{"compound": "P4ON6", "space_group": "Pnnm", "system": "H_i center, in the growth environment that most promotes this defect", "method": "r2SCAN with HSE06 band edges", "defect formation energy of the +1 charge state for E_F at the valence band edge [eV]": -1.54, "defect formation energy of the 0 charge state for E_F at the valence band edge [eV]": 2.56, "defect formation energy of the -1 charge state for E_F at the valence band edge [eV]": 4.80}
{"compound": "scheelite-type CaMoO4", "system": "Mo_Ca center, in the growth environment that most promotes this defect", "method": "r2SCAN with HSE06 band edges", "remark": "further charges may be stable", "defect formation energy of the +4 charge state for E_F at the valence band edge [eV]": -6.66, "defect formation energy of the +3 charge state for E_F at the valence band edge [eV]": -5.45, "defect formation energy of the +2 charge state for E_F at the valence band edge [eV]": -3.48, "defect formation energy of the +1 charge state for E_F at the valence band edge [eV]": -0.69, "defect formation energy of the 0 charge state for E_F at the valence band edge [eV]": 3.29, "defect formation energy of the -2 charge state for E_F at the valence band edge [eV]": 12.89}
{"compound": "InNbO4", "space_group": "C2/m", "system": "O vacancy, site 4i at 0.13 0 0.99, in the growth that favours it most", "method": "r2SCAN with HSE06 band edges", "defect formation energy of the +2 charge state for E_F at the valence band edge [eV]": -4.30, "defect formation energy of the +1 charge state for E_F at the valence band edge [eV]": -1.20, "defect formation energy of the 0 charge state for E_F at the valence band edge [eV]": 1.21, "defect formation energy of the -1 charge state for E_F at the valence band edge [eV]": 5.12, "defect formation energy of the -2 charge state for E_F at the valence band edge [eV]": 9.93}
{"compound": "BaSO4", "space_group": "Pnma", "system": "H_i center, in the growth environment that most promotes this defect", "method": "r2SCAN with HSE06 band edges", "defect formation energy of the +1 charge state for E_F at the valence band edge [eV]": -1.95, "defect formation energy of the 0 charge state for E_F at the valence band edge [eV]": 3.20, "defect formation energy of the -1 charge state for E_F at the valence band edge [eV]": 6.47}